crystal	symmetry	case	functional	calculated min. direct gap [eV]
Cs3SF	Pm-3m	on the lattice of Rb3SF	DSH	4.449